compound; theory; volume per atom [Å³ per atom]
stannite-type CZGS; PBEsol; 18.2